Calculated properties

When CaLaGaSi (space group Amm2) is calculated with hybrid DFT (HSE06), the density of states within about 0.2 eV of the Fermi energy is 0.310 states/eV per atom and the mean Fermi speed is 3.984 10⁵ m/s.